Simulation summary

crystal & space group & system & method & remark & WF [eV] \\
\hline
tetragonal CoFe5Ni4 & P4/mmm & (110) facet, 7.0 Å thick & hybrid DFT (HSE06) & doubtful & 4.23 \\
Co & - & (0001) film, about 10 Å thick, with Rh for the outermost Co & hybrid DFT (HSE06) & - & 5.25 \\
tetragonal CuRh8 & I4/mmm & (110) facet, 11.3 Å thick & optB86b-vdW & - & 5.33 \\
monoclinic CrS6Ta2 & C2/m & 2D slab, 1 ML & HSEsol & doubtful: this k-mesh is coarse for a metal & 5.35 \\
hexagonal AlC2SbZr4 & P-6m2 & (11-20) facet, 8.3 Å thick & DFT (r2SCAN) & - & 3.38 \\
monoclinic CSi8Sn & Cm & (010) facet, 7.4 Å thick & rVV10 & - & 4.93 \\
tetragonal PdRh4Ta5 & P4/mmm & (101) facet, 5.6 Å thick & r²SCAN+SOC & - & 4.24 \\
rhombohedral AlCoCu6 & R-3m & (11-20) facet, 4.0 Å thick & DFT (r2SCAN) & - & 4.63 \\
monoclinic Pt3Si & C2/m & (010) facet, 11.7 Å thick & vdW-DF2 & - & 5.57 \\
Ir5Rh & Amm2 & (110) surface, 4.6 Å film & DFT-PBEsol & - & 5.37 \\
tetragonal AsB3N2 & I-4m2 & (100) facet, 4.2 Å thick & hybrid DFT (HSE06) & doubtful: the run may have ended in a false, metastable or unconverged electronic or spin state & 4.62 \\
monoclinic Ag2Ga9Mg3 & C2/m & (100) facet, 12.0 Å thick & WC & - & 3.80 \\